hexagonal La2O3, V_O–Zr_La center, 0 charge state, spin-1/2, at the O site with 4 La neighbors at an average distance of 2.39 Å, near-Cs symmetry | r2SCAN on HSE06 geometries (remark: this charge is never the stable one) | total lanthanum spin population 0.55 electrons | total oxygen spin population 0.36 electrons | total zirconium spin population 0.08 electrons
monoclinic ZrO2 in P21/c, V_O–La_Zr center, q = 0, S = 1/2, 3-fold coordinated O site with a mean Zr–O distance of 2.09 Å, approximate C1 symmetry | r2SCAN on HSE06 geometries | total lanthanum spin population 0.19 electrons | total oxygen spin population 0.29 electrons | total zirconium spin population 0.52 electrons